Within r²SCAN, the (110) surface of Sc5CoAg4 (P4/mmm) (4.6 Å film) is found to have a density of states within about 0.2 eV of the Fermi level of 0.870 states/eV per atom and a largest spin moment on one atom of 1.272 μB.

A neutral vacancy on the arsenic sublattice (site 8 of 8) in monoclinic Ga₃Al₅As₈ (Pm) (simulation box of 32 atoms) was studied in HSE06, where its calculated gap between filled and empty levels equals 0.000 eV.

Within LDA, a neutral vacancy on the magnesium sublattice in hexagonal Mg₂CoAl₃ (P6₃/mmc) (simulation box of 36 atoms) is found to have a density of states within about 0.4 eV of the Fermi level of 0.532 states/eV per atom.

Within HISS, the orthorhombic KP(100) surface (P2₁2₁2₁) (d_slab = 6.0 Å) is found to have an ionization energy of 3.04 eV.

Within PET-OMat-S+D3(BJ) (machine-learned potential), a lead substitutional on silver in tetragonal MgAg₂SnSe₄ (I-42m) (on 1 of 10 sublattice sites) is found to have a substitution energy of -0.01 eV.

rhombohedral Co₃Pd₂Ni₃ (R3m) was studied in r²SCAN, where its density of states within about 0.2 eV of the Fermi level equals 0.948 states/eV per atom, its spin polarisation near the Fermi level equals -68.46 % and its largest spin moment on one atom equals 2.023 μB.

Within HSE06, a zirconium substitutional on hafnium (13-fold site) in monoclinic Hf₃Pd₄Ge₂Si₂ (C2/m) (on 1 of 9 sublattice sites) is found to have a substitution energy of -0.28 eV.

the hexagonal La₃Pt₂NiSn₃(10-10) surface (P-62m) (d_slab = 19.7 Å) was studied in PET-OMat-S (machine-learned potential), where its surface energy equals 0.89 J/m2.

hexagonal RuZn₂Si (P6₃/mmc) was studied in r²SCAN, where its energy of formation equals -0.26 eV/atom.

tetragonal MgAg₂I₄ (I-42m) was studied in PBEsol+D3(BJ), where its hole mass (harmonic mean over directions) equals 0.529 m_e, its shear modulus (Hill average) equals 4.84 GPa, its Young's modulus (Hill average) equals 13.63 GPa, its elastic constant C11 equals 30.94 GPa, its elastic constant C12 equals 21.19 GPa and its elastic constant C13 equals 23.68 GPa.

Within r²SCAN, a cobalt substitutional on chromium in tetragonal CrN (I4/m) (on 1 of 12 sublattice sites) is found to have a substitution energy of 1.09 eV.

Within HSE06, neutral interstitial tellurium in rhombohedral MgCd₅Te₆ (R3) (simulation box of 24 atoms) is found to have a calculated widest gap near the Fermi level of 0.937 eV and a calculated gap between filled and empty levels of 0.937 eV.